Simulation summary

- SrCa3Hg2Sn2 intermetallic (P-4m2): PET-MAD-S 1.6 (machine-learned potential) volume per atom 29.0 Å³ per atom
- W3Al intermetallic (Immm): r²SCAN+rVV10 electronic DOS in a window of about ±0.4 eV centered on the Fermi energy 0.575 states/eV per atom